{"formula": "NbCo3(0001) surface", "sg": "R-3m", "case": "8.2-Å-thick slab", "xc": "SevenNet-l3i5 (machine-learned potential)", "γ_surf [J/m²]": 1.83}
{"formula": "MoPd3(11-20) surface", "sg": "R-3m", "case": "6.9-Å-thick slab", "xc": "r²SCAN", "γ_surf [J/m²]": 2.02}
{"formula": "LaCo2AsN", "sg": "Cmcm", "case": "(100) surface, 7.5 Å film", "xc": "WC", "remark": "doubtful: it includes the strain energy of another functional's geometry", "γ_surf [J/m²]": 1.68}
{"formula": "Sc4Pd2NiZn(11-20) surface", "sg": "R-3m", "case": "9.2-Å-thick slab", "xc": "PET-OMat-S (machine-learned potential)", "γ_surf [J/m²]": 1.07}
{"formula": "CsZnBr3(001) surface", "sg": "C2/m", "case": "11.6-Å-thick slab", "xc": "HSE", "γ_surf [J/m²]": 0.05}
{"formula": "Hf3ZrFe4(110) surface", "sg": "P4/mmm", "case": "4.4-Å-thick slab", "xc": "HSE", "remark": "doubtful: it includes the strain energy of another functional's geometry", "γ_surf [J/m²]": 1.62}
{"formula": "HgAs2(10-11) surface", "sg": "P-3m1", "case": "13.9-Å-thick slab", "xc": "sX-LDA", "remark": "doubtful: it includes the strain energy of another functional's geometry", "γ_surf [J/m²]": 0.55}
{"formula": "Ba5SnS6(010) surface", "sg": "C2/m", "case": "13.3-Å-thick slab", "xc": "SCAN+rVV10", "remark": "doubtful: it includes the strain energy of another functional's geometry", "γ_surf [J/m²]": 0.70}
{"formula": "La2PdO2(100) surface", "sg": "I4/mmm", "case": "9.9-Å-thick slab", "xc": "MACE-MPA-0 (machine-learned potential)", "γ_surf [J/m²]": 0.70}
{"formula": "Cs2AuH5", "sg": "I4mm", "case": "(100) surface, 15.5 Å film", "xc": "GGA-PBEsol", "γ_surf [J/m²]": 0.15}
{"formula": "V8Au(100) surface", "sg": "I4/mmm", "case": "4.4-Å-thick slab", "xc": "HISS", "remark": "doubtful: it includes the strain energy of another functional's geometry", "γ_surf [J/m²]": 2.93}
{"formula": "Co3Ni8(100) surface", "sg": "C2/m", "case": "11.3-Å-thick slab", "xc": "HSE", "remark": "doubtful: it includes the strain energy of another functional's geometry", "γ_surf [J/m²]": 1.82}
{"formula": "Ba2SrSeO6(110) surface", "sg": "Fm-3m", "case": "5.9-Å-thick slab", "xc": "HSE", "γ_surf [J/m²]": 1.03}
{"formula": "La2In(010) surface", "sg": "Pnma", "case": "8.3-Å-thick slab", "xc": "r²SCAN", "γ_surf [J/m²]": 0.81}
{"formula": "MgPtO3(11-20) surface", "sg": "R3c", "case": "7.7-Å-thick slab", "xc": "MACE-MPA-0 (machine-learned potential)", "γ_surf [J/m²]": 1.52}
{"formula": "RhPt(110) surface", "sg": "I4_1/amd", "case": "9.5-Å-thick slab", "xc": "rev-vdW-DF2", "remark": "doubtful: it includes the strain energy of another functional's geometry", "γ_surf [J/m²]": 2.59}
{"formula": "Ru5Pt2(010) surface", "sg": "Immm", "case": "7.6-Å-thick slab", "xc": "r²SCAN", "γ_surf [J/m²]": 2.86}
{"formula": "Cs2ZrCl6", "sg": "Fm-3m", "case": "(111) surface, 12.0 Å film", "xc": "DFT-LDA", "remark": "doubtful: it includes the strain energy of another functional's geometry", "γ_surf [J/m²]": 0.12}
{"formula": "TaNi4Al5", "sg": "P4/mmm", "case": "(110) surface, 8.0 Å film", "xc": "PET-OMat-S (machine-learned potential)", "γ_surf [J/m²]": 1.68}
{"formula": "Ga4AlAsSb4(010) surface", "sg": "Cm", "case": "8.5-Å-thick slab", "xc": "DFT-LDA", "remark": "doubtful: it includes the strain energy of another functional's geometry", "γ_surf [J/m²]": 0.68}
{"formula": "Zn2SeTe", "sg": "Cm", "case": "(010) surface, 8.3 Å film", "xc": "r2SCAN+D4", "remark": "doubtful: it includes the strain energy of another functional's geometry", "γ_surf [J/m²]": 0.43}
{"formula": "IrRh3(110) surface", "sg": "Pmmm", "case": "8.8-Å-thick slab", "xc": "DFT-LDA", "remark": "doubtful: it includes the strain energy of another functional's geometry", "γ_surf [J/m²]": 2.71}
{"formula": "Li2Ba2SbBi(11-20) surface", "sg": "P-6m2", "case": "12.3-Å-thick slab", "xc": "r²SCAN", "γ_surf [J/m²]": 0.68}
{"formula": "GaBP2(11-20) surface", "sg": "P3m1", "case": "3.5-Å-thick slab", "xc": "r²SCAN", "γ_surf [J/m²]": 0.44}
{"formula": "NbPdSi(010) surface", "sg": "Pnma", "case": "7.5-Å-thick slab", "xc": "HSE", "remark": "doubtful: it includes the strain energy of another functional's geometry", "γ_surf [J/m²]": 2.50}
{"formula": "WTiSiC3", "sg": "P3m1", "case": "(11-20) surface, 7.9 Å film", "xc": "GGA-PBEsol", "γ_surf [J/m²]": 2.07}
{"formula": "LiLuSTe(11-20) surface", "sg": "P3m1", "case": "8.2-Å-thick slab", "xc": "DFT-LDA", "remark": "doubtful: it includes the strain energy of another functional's geometry", "γ_surf [J/m²]": 0.65}
{"formula": "InAl3As3Sb(11-20) surface", "sg": "P3m1", "case": "4.2-Å-thick slab", "xc": "PET-OMat-S (machine-learned potential)", "γ_surf [J/m²]": 0.44}
{"formula": "Ga2SSe2", "sg": "Cm", "case": "(010) surface, 5.6 Å film", "xc": "HSE", "γ_surf [J/m²]": 0.36}
{"formula": "Ta4Ga2N(010) surface", "sg": "Pbam", "case": "14.7-Å-thick slab", "xc": "HSE", "remark": "doubtful: it includes the strain energy of another functional's geometry", "γ_surf [J/m²]": 2.94}
{"formula": "Pd2Sn3", "sg": "P63/mmc", "case": "(0001) surface, 19.5 Å film", "xc": "WC", "remark": "doubtful: it includes the strain energy of another functional's geometry", "γ_surf [J/m²]": 0.96}
{"formula": "FeCoPt2(010) surface", "sg": "Cm", "case": "6.7-Å-thick slab", "xc": "HSE", "remark": "doubtful: it includes the strain energy of another functional's geometry", "γ_surf [J/m²]": 1.93}